NH₂/NH-terminated amorphous Si₃N₄ (4.3 NH₂/nm², 4.3 NH/nm²), H2O adsorbed on a full inhibitor layer of CF3COOH (bound by CF3COOH + NH2* → C2O2F3* + NH3; 3.4 per nm²), lateral cell area: 1.16 nm² by HSE06-D3(BJ)//r2SCAN+rVV10 (remark: r2SCAN+rVV10 missed its lab check on layers' densities and losses; one patch of a glass that a learned potential made; the slab has a lower form) → molecular adsorption energy (negative if bound) -0.57 eV